Formula & System & Theory & Remark & Reverse activation energy relative to the separately adsorbed products [eV] \\
\hline
SiH$_4$* → SiH$_3$* + H* on Rh(111) precovered with 11.9 F/nm² & 1.01 nm² of surface per periodic cell & r²SCAN+rVV10//rev-vdW-DF2 & the same calculation in rev-vdW-DF2 missed its lab check on clean surfaces' barriers; an adsorbed state may be short-lived; the slab's lower magnetic state isn't used; the top lies below the separated reactants or products & -0.27 \\